A complex of a Sn-for-Si substitution and a P-for-Si substitution in quartz (silica) in P3_221, trigonal (charge 0, spin 1/2, about C1 symmetry, nucleus: P with 4 O at 1.49 to 1.55 Å, part of the defect, 3.19 Å from the atom with the most spin) was studied in r²SCAN on HSE06 geometries, where its local spin population from Voronoi analysis equals 0.005 electrons.
the reaction CH3N* → CH2N* + H* on Al/Ru-terminated RuAl(110) was studied in harmonic transition-state theory on rev-vdW-DF2 (remark: this method missed its lab check on barriers), where its 200 °C forward rate constant, log10(k/s⁻¹) equals 10.2, its 300 °C forward rate constant, log10(k/s⁻¹) equals 10.6, its 400 °C forward rate constant, log10(k/s⁻¹) equals 10.9 and its base-10 logarithm of the per-site reverse rate constant in s⁻¹ at 300 °C and unit coverages equals 8.0.
the conversion of WCl5(g) + 5 SiH(CH3)3(g) into elemental W(s) + 5 SiCl(CH3)3(g) + 5/2 H2(g) was studied in ωB97M-V with measured sublimation enthalpies (remark: this method missed its lab check), where its Δ_rH(298 K) equals -5.57 eV.
Within DD-PBE0 on HSE06 geometries, a complex of an O self-interstitial and a La-for-Al substitution in sapphire (alumina) (charge -1, spin 1/2, about C1 symmetry, nucleus: O with 3 Al at 1.79 to 1.86 Å and 1 La at 2.55 Å, 2.13 Å from the atom with the most spin) (remark: this charge is never the stable one) is found to have an isotropic ¹⁷O hyperfine constant A_iso of -24.6 MHz, an A_dip(¹⁷O) (A∥ = A_iso + 2A_dip) of -8.86 MHz, a ¹⁷O NQCC of 3.05 MHz and a local spin population from Voronoi analysis of 0.047 electrons.